crystal, symmetry, method, reflectance (450 nm) [%], reflectance (550 nm) [%], reflectance (633 nm) [%], reflectance (650 nm) [%]
tetragonal Mg₃PdAg₂, P4/mmm, r²SCAN, 72, 71, 75, 79
orthorhombic Ba₃Al₁₁, Immm, r²SCAN, 64, 63, 63, 63
Sc4Pd2AuGa, R-3m, r²SCAN, 30, 37, 44, 45
orthorhombic Zr₃RhPt₂Zn₂Al, Amm2, r²SCAN, 49, 57, 53, 52
Nb6Si5, Ibam, r²SCAN, 51, 50, 50, 50
Cu2PtSe4, Imma, r²SCAN, 45, 47, 48, 48
tetragonal Ru₂Ga, I4/mmm, r²SCAN, 64, 59, 58, 59
tetragonal V₂CuAl, I4/mmm, r²SCAN, 58, 53, 53, 52
tetragonal CaPd₄Ag₈, I4/mmm, r²SCAN, 50, 54, 58, 59
Nb2Ga3Ge, C2/m, r²SCAN, 55, 53, 53, 54
Ca2Pt2AlSn3, Cm, r²SCAN, 54, 51, 52, 52
cubic triplatinum tetroxide, Pm3̄n, r²SCAN, 32, 33, 17, 20